formula & space group & case & method & result \\
\hline
Na3Li8CuAl12O24 & R-3m & - & HSE06 & E_f -2.7 eV per atom \\
Ta2O5 (tantalum pentoxide) & Pmmn & (010) slab & r2SCAN & surface energy σ 0.8 J/m2 \\